Computed values

Compound, Theory, Remark, Thermodynamic energy threshold E_thr at 0 K [eV]
gas-phase ion-pair formation e⁻ + GeH3(NHMe) → GeH3⁻ + NHMe⁺ (rearranged) + e⁻, CCSD(T)//ωB97X-D3(BJ), not checked against measurements, 7.65